| Formula | Symmetry | Case | Method | Result |
|---|---|---|---|---|
| SrI₂ | Pnma | neutral I vacancy (3-fold site), supercell of 24 atoms | HSE06@PBE | computed widest gap near the Fermi level 3.267 eV; computed gap between filled and empty levels 0.725 eV; net spin moment of the cell 1 μB; largest spin moment on one atom 0.031 μB |
| InGa3TeSe3 | P3m1 | P substituting for Te, under -0.75% of biaxial strain in the (0001) plane (on the ordered crystal's own axes), 1 in 4 | PBE0 | computed widest gap near the Fermi level 0.968 eV; computed gap between filled and empty levels 0.000 eV |